| Crystal | Space group | Functional | Remark | Electronic density of states near the Fermi level (within about 0.2 eV) [states/eV per atom] |
|---|---|---|---|---|
| V5CdC2 | Immm | r2SCAN+rVV10 | - | 0.513 |
| La2Pt4InSn3 | P-4m2 | PBEsol | doubtful | 0.533 |